Formula & Space group & Theory & Calculated E$_{gap}$ [eV] \\
\hline
monoclinic BiYBa$_{2}$O$_{6}$ & C2/m & HSE06 & 3.7 \\
alpha-gallium germanium telluride & - & r2SCANh & 1.0 \\